At the r2SCAN meta-GGA level, CaCd2ZnTe4 (space group R3m, rhombohedral) shows a density of 4.918 g/cm³, a mean distance to the nearest neighbour of 2.795 Å, a lattice constant a of 4.600 Å, a lattice constant c of 46.47 Å and a mean distance from the Ca site to its 4 nearest neighbours of 3.006 Å.
At the HSE06 hybrid DFT level, Rb2MnI4 (space group I4/mmm, tetragonal) (-2.25% biaxial strain in the (001) plane, other dimensions held) shows a mean distance to the nearest neighbour of 3.093 Å, a shortest distance from Rb to its first shell of neighbours of 3.630 Å and a longest distance from Rb to its first shell of neighbours of 4.053 Å.
According to HSE06 hybrid DFT, MgCd3SeTe3 (space group P3m1, trigonal) (-0.75% uniaxial strain along [11-20]) has a calculated band gap of 1.38 eV.
According to r²SCAN+SOC, L12 VPd3 (+1.5% uniaxial strain along [111]) (remark: not the ground state; doubtful) has a magnetic moment of 0.34 μB per atom.